With revTPSS, we obtain for LaSbRu2O6 (space group R3) a near-Fermi-level density of states (DOS, window half-width ≈ 0.2 eV) of 0.640 states/eV per atom.